Simulation summary

## amorphous Ga-Zn oxide (Ga:Zn = 2:1), Zn atom (bonded to 6 O; 3.43 Å from the defect) at an O vacancy holding two H (charge +2; as one H on metal and a hydroxyl; the missing O was bonded to 2 Ga and 2 Zn; nearest metals Ga at 1.7 Å, Ga at 2.3 Å, Zn at 2.4 Å, Zn at 2.5 Å and Ga at 3.5 Å)
LAK on r2SCAN geometries results
remark: such values missed their lab check; a learned potential made the glass
⁶⁷Zn quadrupole coupling C_Q (eQV_zz/h): 19.1 MHz

## rutile O2Ti [P42/mnm], Al_Ti–H_i center, charge 0, C1 symmetry, local vibrational mode: the highest of 2, mainly a stretch of O-H
PBEsol at r2SCAN's lattice results
remark: the perfect host has unstable modes in r2SCAN
mode frequency (harmonic): 3356 cm^-1